Within r2SCAN+U, TiTaO4 (I41md) is found to have a thermal-conductivity-weighted median phonon mean free path Λ_50 at 300 K (Boltzmann transport, r2SCAN with Hubbard U) of 52.4 nm, a relative weight of four-phonon processes in the scattering of heat-conducting phonons at 300 K (r2SCAN+U Boltzmann transport) of 8.0 % and a lattice heat conductivity per unit linear thermal expansivity λ_lat/α (r2SCAN+U, 300 K) of 2.95 MW/m.

Within r2SCAN+rVV10, with independent particles, intermetallic HfPtBi (F-43m) is found to have a k (film, λ = 193 nm) of 2.88, a thin-film refractive index (n) at λ = 193 nm of 1.79 and a thickness for OD 3 at 193 nm of 37 nm.